Simulation summary

formula	symmetry	case	functional	calculated band gap [eV]
SiGeO4	P1	at 4 GPa	PBE0@PBE	6.8
HfTa2Nb2N5	I4mm	+1.5% biaxial strain in the (001) plane, other dimensions held	DFT (PBEsol)	0.0
CaCdPI	Pmm2, #25	at 1 GPa	DFT (PBEsol)	1.2
ordered MgS0.5Te0.5	P3m1, #156	-	HSEsol	2.4